Q: What does harmonic transition-state theory on RPBE//rev-vdW-DF2 give for the reaction MoH2Cp2* → MoH2(cyclo[CCHCHCHCH])(Cp)* + H* on Mo(110) precovered with 11.4 NH per nm² (1.75 nm² cell) (remark: it may split as it lands; the layer rearranges into a higher form than its reference, and a lower one may exist; the barrier may be too low, as DFT didn't follow the whole path; may be too fast, as any rise to the separated fragments isn't counted; the reactant is unbound in this method, so this means little)?
A: The log10 of the forward rate constant in s⁻¹ (200 °C) is -16.1, the log10 of the forward rate constant in s⁻¹ (300 °C) is -11.1 and the log10 of the forward rate constant in s⁻¹ (400 °C) is -7.6.

Q: What does harmonic transition-state theory on optB88-vdW//rev-vdW-DF2 give for the reaction MeCpH* → (MeCp)* + H* on Ru(0001) (MeCpH: 1-methylcyclopentadiene) (remark: the same calculation in rev-vdW-DF2 missed its lab check on barriers)?
A: The log10 of the forward rate constant in s⁻¹ (200 °C) is 11.1, the log10 of the forward rate constant in s⁻¹ (300 °C) is 11.5, the log10 of the forward rate constant in s⁻¹ (400 °C) is 11.8, the log10 of the backward rate constant in s⁻¹ (300 °C, per site at unit coverages) is 4.6 and the log10 of the reaction probability per collision from the gas (300 °C) is 0.0.